transition-state theory on ωB97M-V//r2SCAN+rVV10 with a CCSD(T) cluster correction gives the etch step (*O)2(*S)SiF + HF(g) → (*O)(*S)SiF2 + *OH (HF breaking the Si-O back bond; S in place of one of the site's O neighbours) on OH-covered SiO₂ (101) surface (α-cristobalite model) with 4.9 (Si-O)3Si-OH groups per nm² (1.63 nm² cell) (remark: r2SCAN+rVV10 missed its lab check on barriers) a log10(rate/s⁻¹) per free site, from the gas at 1 Torr and 25 °C of -16.7, a log10(rate/s⁻¹) per free site, from the gas at 1 Torr and 250 °C of -8.5, a log10(rate/s⁻¹) per free site, from the gas at 1 Torr and 600 °C of -4.1, a log10 of the surface reaction rate constant in s⁻¹ at 25 °C, from the adsorbed state of -16.4, a log10 of the surface reaction rate constant in s⁻¹ at 250 °C, from the adsorbed state of -3.9 and a log10 of the surface reaction rate constant in s⁻¹ at 600 °C, from the adsorbed state of 2.7.